SiHMe3 adsorbed on hydroxylated β-Ga2O3(010), with 5.8 terminal OH and 5.8 bridging OH per nm², coverage 0.73 per nm², intact by r²SCAN+rVV10 (remark: not checked against measurements) -> binding energy to the surface (negative if bound) -0.62 eV
an O vacancy near the interface of amorphous SiO2 on β-Ga2O3(-201), 3.8 Å into the β-Ga2O3 from interface 2, at a site bonded to 3 Ga by r²SCAN (remark: one site in one model; shallow levels aren't counted) -> stable charge with the Fermi level at the VBM of β-Ga2O3 2 e, equilibrium charge state for E_F at E_C of β-Ga2O3 0.00 e